According to AM05, the Ag3Te (10-10) surface [P6_3/mmc, No. 194] (10.7 Å thick film) (remark: doubtful: it includes the strain energy of another functional's geometry) has a surface energy of 0.37 J/m².
According to HSE03, the Al6CuNiPt2 (11-20) surface [P3m1, No. 156] (8.3 Å thick film) has a work function of 4.81 eV.
At the LDA level, a 2D slab of CoFCl [P2_1/m, No. 11] (2-layer slab) shows a largest spin moment on one atom of 2.498 μB.
At the PBEsol level, the Fe2Ti4As3 (010) surface [Amm2, No. 38] (5.5 Å thick film) shows a surface energy of 2.27 J/m².
At the PBEsol+D3(BJ) level, the SnSrRb2Te4 (001) surface [I-42m, No. 121] (19.9 Å thick film) shows a calculated smallest direct gap of 1.029 eV.
According to r²SCAN, a neutral missing Ta atom in Au5Ta [P4/mmm, No. 123] (24 atoms/cell) has a mean outward shift of the defect site's first shell of neighbours of -0.055 Å and a largest shift of a host atom of 0.085 Å.
According to HSE12, the NaC (010) surface [Immm, No. 71] (16.2 Å thick film) has an electron affinity of 1.53 eV.
At the r²SCAN level, the AlPtCa (010) surface [Pbcm, No. 57] (15.1 Å thick film) shows a work function of 3.30 eV.
According to PET-OMat-S (machine-learned potential), the MoHfGe (001) surface [Pnma, No. 62] (16.5 Å thick film) has a surface energy of 2.09 J/m².
At the PBEsol level, In2CaSr2As4 [C2/m, No. 12] (remark: doubtful: the gap is so narrow that the bands may be crossed or inverted) shows a calculated smallest direct gap of 0.256 eV.
According to LDA, a neutral Ca antisite on the Pt site in CuPt3Ca2 [R-3m, No. 166] (24-atom supercell, referenced to the pure elements) (remark: doubtful: it includes the strain energy of another functional's geometry) has a formation energy of 1.63 eV.
At the r²SCAN level, a neutral missing Al atom (site 3 of 3) in Al3In4P5Sb2 [Cm, No. 8] (42 atoms/cell) shows a mean outward shift of the defect site's first shell of neighbours of -0.239 Å and a largest shift of a host atom of 0.402 Å.
According to r²SCAN, a neutral In-on-Ru antisite (next to 6 Ru and 8 Ta) in Ta2Ru3In [P4/mmm] (24-atom cell) has a mean outward shift of the defect site's first shell of neighbours of 0.038 Å and a largest shift of a host atom of 0.102 Å.
According to HSE06, Ca4GeTe4S [I4] has a density of 4.255 g/cm³, a mean distance to the nearest neighbour of 2.878 Å, a lattice constant a of 9.782 Å, a lattice constant c of 6.324 Å, a mean distance from S to its nearest neighbour of 2.418 Å and a mean distance from Te to its nearest neighbour of 3.038 Å.
According to HISS, In substituting for Zn (next to 4 Al, 4 Ta and 4 Zn) in Al3Zn3Ta2 [Pmmm, No. 47] (substituted fraction x = 1/12) has a density of states within about 0.4 eV of the Fermi level of 0.254 states/eV per atom.
At the AM05 level, the NiMn3 (100) surface [I4/mmm, No. 139] (3.5 Å thick film) shows a net magnetic moment of 3.11 μB per atom.
At the DD-RSH-CAM level, a neutral missing F atom (next to 1 Ge and 1 V) in Ge2VF8 [C2/m, No. 12] (33 atoms/cell) shows a calculated gap between filled and empty levels of 3.094 eV, a net spin moment of the cell of 4 μB and a largest spin moment on one atom of 1.619 μB.
At the HSE06 level, a neutral missing La atom in InPd6La [P4/mmm, No. 123] (32 atoms/cell) shows a calculated gap between filled and empty levels of 0.000 eV.
According to HSE06, a neutral Cu interstitial in Tl2O [R-3m] (24-atom cell) has a calculated widest gap near the Fermi level of 0.577 eV and a calculated gap between filled and empty levels of 0.000 eV.
According to r²SCAN, Ga substituting for Sn (site 3 of 3) in Sn4S4Se3Te [Cm, No. 8] (substituted fraction x = 1/8) has a substitution energy of 0.46 eV.
According to PBEsol, Ag substituting for Au in Sr2AuGe3 [Fmmm] (1 in 4) has a density of states within about 0.4 eV of the Fermi level of 0.272 states/eV per atom.
At the PBEsol+U level, a (110)-oriented film of PtLa (about 13 Å thick, with gadolinium in place of the outermost lanthanum) shows a density of states within about 0.2 eV of the Fermi level of 0.527 states/eV per atom, a spin polarisation near the Fermi level of 1.40 % and a largest spin moment on one atom of 6.946 μB.
According to r²SCAN, Ni substituting for Pt (4-fold site) in Y2Pt3ZnGa4 [C222] (1 in 9) has a lattice constant a of 6.021 Å, a lattice constant b of 5.774 Å, a lattice constant c of 10.44 Å, a mean distance from the doped site to its 4 nearest neighbours of 2.410 Å and a change in volume per atom of -1.014 %.
At the r²SCAN level, Ge substituting for P in Sc6P2As3Sb [C2/m] (1 in 6) shows a density of states within about 0.4 eV of the Fermi level of 0.173 states/eV per atom.
At the evGW@r2SCAN level, CsFeMo2O8 [P-3] (remark: not the ground state) shows a calculated widest gap near the Fermi level of 6.000 eV and a calculated gap between filled and empty levels of 6.000 eV.
According to PBEsol, AlGaAu2Ba [I-4m2, No. 119] has a lowest optical phonon at the zone centre (negative if imaginary) of 61.81 cm⁻¹.
According to r2SCAN-L, InY4S2 [P2_1/m, No. 11] has a density of states within about 0.4 eV of the Fermi level of 0.623 states/eV per atom.
According to PBEsol, Li substituting for Ag in Ag3Pt [Pm-3m, No. 221] (substituted fraction x = 1/24) has a substitution energy of -0.83 eV.
At the PBEsol level, Ga substituting for In (next to 1 As and 3 Sb) in AlIn3As2Sb2 [R3m, No. 160] (substituted fraction x = 1/12) shows a substitution energy of -0.26 eV.
At the revTPSS level, GaAlPt2Ag2 [Pm, No. 6] shows a density of states within about 0.4 eV of the Fermi level of 0.256 states/eV per atom.
At the HSE06 level, the Sc6GeS5 (010) surface [C2/m, No. 12] (11.0 Å thick film) shows a density of states within about 0.2 eV of the Fermi level of 0.372 states/eV per atom.
According to N12, Co substituting for Al in D0c AlPt3 (substituted fraction x = 1/8) has a density of states within about 0.4 eV of the Fermi level of 0.699 states/eV per atom, a spin polarisation near the Fermi level of -14.39 % and a largest spin moment on one atom of 2.069 μB.